Simulation summary

r²SCAN+U gives BaCaNiF$_6$ (P$\bar{3}$1c) a net magnetic moment of 0.22 μB/atom.

r²SCAN+rVV10 gives C13H9NOS (P21) an energy above hull of 198 meV/atom, a cohesive energy of 5.33 eV/atom and a density of 1.55 g/cm³.